AlSiGeTaO8 (space group I-4m2, No. 119) by SevenNet-0 (machine-learned potential) (remark: doubtful: the cell and its end members may not have kept one structure) => energy of mixing from AlSi2TaO8 and AlGe2TaO8 in the I-4m2 structure -13.65 meV/atom